DFT results

Compound, Symmetry, System, Theory, Calculated band gap [eV], experiment
trigonal C4 Mo1 Si2 Ta1, P3m1, -, HISS, 0.00, -
KO2I, C2/c, -, HSE06 hybrid DFT, 2.62, -
orthorhombic Mo1 Nb1 W5, Fmm2, biaxially strained by -2% in the (010) plane, HSE06 hybrid DFT, 0.00, -
trigonal As5 Ga1 Se6 Te3, P3m1, biaxially strained by -1.5% in the (0001) plane, HSE06+D3(BJ), 0.38, -
NaAg2AlF6, Fm-3m, at 3 GPa, HSE06 hybrid DFT, 4.37, -
trigonal S3 Sn2 Te3 Ti1, P3m1, constrained to the Sn2ZrS3Te3 lattice, HSE12, 0.00, -
monoclinic O8 Pt1 S2, C2/m, -, r2SCAN+rVV10, 2.13, -
orthorhombic N1 O2 Y1 Zr1, I212121, -, mBJ, 3.17, -
cubic O6 Sr2 Ta1 Zr1, Fm-3m, -1.5% axial strain along [110] at fixed cross-section, HSE06 hybrid DFT, 0.00, -
monoclinic Cs2 S3 Si1, C2/m, -, HSE06 hybrid DFT, 4.07, -
monoclinic As2 La4 S1 Se2, C2/m, +2% [010] uniaxial strain, DFT (PBEsol), 0.00, -
rhombohedral Li7 O6 Ta1, R3, -, TPSS, 4.72, -
triclinic C14H14N4O6, P-1, -, HISS, 4.21, -
FePdSe4, R-3, -, HISS, 0.00, -
triclinic ordered Ir2Te1.25S1.75, P1, -, LAK, 0.21, -
monoclinic S1 Se2, P21, under an applied pressure of 4 GPa, HSE06+D3, 2.08, -
triclinic C4H10Se, P1, -, DD-PBE0, 6.32, -
monoclinic C4H4As8, P21/c, under an applied pressure of 4 GPa, HSE06+D3(BJ), 0.00, -
cubic C3 Y4, I-43d, under an applied pressure of 4.5 GPa, HSE06 hybrid DFT, 0.98, -
Al7N5P2, I-4m2, -, DFT (PBEsol), 0.00, -
trigonal Hf1 Se10 W4, P-3m1, -, r2SCAN+rVV10, 0.00, -
orthorhombic Au1 Ca8 Pd5 Zn2, Fmm2, "Fmm2-type order, 17% pairs of dissimilar atoms", r2SCAN+SOC, 0.00, -
K2TaAlO6, P4/mmm, P4/mmm order with 33% unlike pairs, HSE06 hybrid DFT, 0.00, -
orthorhombic Ga3 N8 Y5, C222, constrained to the Sc5Ga3N8 lattice, HSE06 hybrid DFT, 1.81, -
SrMnSO6, P312, -, HSE06 hybrid DFT, 3.73, -
Li6TaBiO8, Fmm2, "-3% uniaxial strain along [010], other dimensions held", GW (G0W0 from PBEsol), 4.37, -
Ti5Al2C3 MAX phase, -, -, HSE12, 0.00, -
tetragonal Pu3 Sn1, P4mm, biaxially strained by +1.5% in the (100) plane, r2SCAN meta-GGA, 0.00, -
TaNb2Si2, P4/mbm, "+1.6% biaxial strain in the (110) plane, other dimensions held", DFT (PBEsol), 0.00, -
Bi6GeTe3Se2, C2/m, -, DFT (PBEsol), 0.00, -
BeO, Fm-3m, -, PBEsol+D3(BJ), 8.33, "BeO (bromellite, P63mc): band gap = 10.2 eV"
triclinic Ag1 Hg2 In1 Se4, P1, -, HSE06 hybrid DFT, 0.19, -